First-principles data

yttrium orthophosphate (YPO₄) (space group Cmcm) by r²SCAN -> density 4.21 g/cm³, energy above competing phases 25 meV/atom, cohesive energy 6.42 eV/atom; vs lab value: YPO4 (xenotime (zircon type), I41/amd): density = 4.307 g/cm³ (299 K, X-ray density, X-ray diffraction)
Sb₂As₂Se₅I₂ (space group C2), gap: HSE06, wavelength: 589, thickness: 500 by an independent-particle absorption spectrum (r²SCAN+rVV10, shifted to HSE06's gap) -> computed height of the onset of absorption above the band gap 0.22 eV, spread of the onset of absorption between polarisations 0.40 eV, absorption coefficient at 589 nm 2.59 per μm, limiting solar efficiency of a film 500 nm thick 22.4 %, refractive index at 589 nm 3.84, birefringence at 589 nm 0.690
PdNa₂H₃ (space group Immm) by r²SCAN -> volume 12.3 Å³/atom
Ga₂GeSe₂ (space group P3m1) by HSE -> computed band gap 1.05 eV
Pt₂P₃S (space group P1̄) by r²SCAN -> energy of formation -0.62 eV/atom
LiCaGe2 (space group Pnma) by r²SCAN+rVV10 -> density 3.85 g/cm³, energy above competing phases -14 meV/atom, cohesive energy 3.58 eV/atom, states at Fermi level 0.32 per eV per atom
IrAsTe (space group Pmn21) by HSE -> computed band gap 0.62 eV
Na3Li4Zn3Cl13 (space group P63) by GGA-PBEsol -> net moment 0.00 μB/atom
InGaI2 (space group Amm2) by r²SCAN -> electronic permittivity 9.24
NbTiB₂Cl₂ (space group P3m1), wavelength: 633, thickness: 10 by PBEsol, from the optical spectrum -> plasma energy of the free electrons 3.81 eV
Pb₂TlS₂Br (space group C2/m) by r²SCAN+rVV10 -> energy of formation -0.73 eV/atom
RbInSi2S6 (space group I4/mcm) by r²SCAN -> energy of formation -0.92 eV/atom